RPBE gives a single Ru adatom on Rh(110) (remark: the same calculation in r2SCAN+rVV10 missed its lab check on barriers; functionals disagree on its spin) an E<sub>a</sub> for hopping along the fast-diffusion direction of 0.505 eV, a second-lowest directional hopping barrier for surface diffusion of 1.410 eV and a barrier for replacement of a surface-layer atom by the adatom (exchange process) of 0.644 eV.

CCSD(T)//ωB97X-D3(BJ) gives gaseous SiOBr (name: bromooxosilicon) an AIE of 9.01 eV.

RPBE//rev-vdW-DF2 predicts that the reaction RuH(PF3)2* → RuH(PF3)* + PF3* on Al-terminated RuAl(100) (remark: this method puts whole depositions too far uphill; an adsorbate has partly split) has a reaction energy at infinite separation of the adsorbed species of 0.30 eV.

r2SCAN+rVV10 predicts that the reaction O-H* + Hf(NMe2)4 → O-Hf(NMe2)3* + HNMe2 (Hf(NMe2)4 = tetrakis(dimethylamido)hafnium) at a full inhibitor layer of pivalic acid (bound by tBuCOOH + OH* → C5H9O2* + H2O; 2.8 per nm²) on amorphous SiO<sub>2</sub> with 4.1 OH per 100 Å² of surface (surface cell area 1.45 nm²) (remark: an unconfirmed saddle; one patch of a glass that a learned potential made; the slab has a lower form) has a d(H–N) of the reacting pair at the TS of 1.03 angstrom, a d(Hf–O) of the reacting pair at the TS of 3.06 angstrom, a d(O–H) of the reacting pair at the TS of 1.95 angstrom and a d(Hf–N) of the reacting pair at the TS of 2.31 angstrom.